First-principles data

formula, case, method, remark, VBM weight on layer 6 from the bottom [%], E_CBM(M) − E_vac (top side) [eV], fraction of the CBM state localized on layer 1 from the bottom [%], fraction of the CBM state localized on layer 2 from the bottom [%], fraction of the CBM state localized on layer 3 from the bottom [%], fraction of the CBM state localized on layer 4 from the bottom [%]
6-layer stack of BN in Ab Bc Ab Bc Ca Ab stacking, "stacking notation starts at the bottom, capitals mark anions", r²SCAN+rVV10, not checked against measurements, 0.00, -1.060, 0.00, 1, 7, 23